compound	symmetry	theory	remark	mean distance from the Ga site to its first shell of neighbours [Å]
Ga$_{4}$Se$_{3}$Te$_{3}$	C2	DFT-PBEsol	-	2.524
Ga$_{2}$Na$_{6}$Zn	C2/m	DFT-PBEsol	-	2.428
AlGaO$_{3}$	R3	DFT-PBEsol	doubtful: the result may have an error that comes from the set-up or the analysis	1.958
Ga$_{4}$O$_{3}$	P2$_{1}$/m	PBE+D3(BJ)	-	2.123